Computed values

Formula  Symmetry  Case  Functional  Remark  Calculated smallest direct gap [eV]
triclinic Li5CuO4  P-1  (1 0 0) face, 13.2 Å film  r²SCAN+D3(BJ)  -  1.394
rhombohedral BiSbSeTe2  R-3m  two-dimensional crystal, 1 layer  r²SCAN+D4  -  1.247
Ga3PAsSb  Cmc21  -  WC  -  0.231
monoclinic GaAlNSb  Cc  (0 1 0) face, 11.2 Å film  DFT-r2SCAN  -  0.917
Cu2MoSe4  P-42m  sheet, 1 layer  HSEsol  -  2.114
NaSbS2  -  (001) film, about 11 Å thick  DFT-r2SCAN  -  0.592
monoclinic Ta2SnO6  C2/m  (0 1 0) face, 7.7 Å film  HISS  -  4.064
cubic Mg8SiSn3  Pm-3m  -  DFT-r2SCAN  -  0.307
SnTeS4  C2/m  sheet, 1 layer  HSE12  -  1.878
rhombohedral K2Na2HgAs2  R-3m  (11-20) face, 5.3 Å film  DFT-r2SCAN  -  1.147
monoclinic AgBS2  C2/c  -  DFT-HSE06  doubtful: it relaxed to a cell whose proportions differ from the given one's by over 8%  3.323
monoclinic RhNbO4  P2/c  -  HISS  -  3.154
rhombohedral InAl3BAs5  R3m  (11-20) face, 5.9 Å film  DFT-HSE06  -  0.623
Y2CF2  -  (11-20)-oriented slab, about 7 Å thick (on the ordered crystal's own axes), with Sc for the outermost Y  DFT-HSE06  -  2.532
orthorhombic Mg2CdS2Se  Cmc21  (0 1 0) face, 3.6 Å film  DFT-HSE06  -  3.965
orthorhombic Rb2CuTaSe4  Fddd  (0 1 0) face, 6.9 Å film  HISS  -  3.290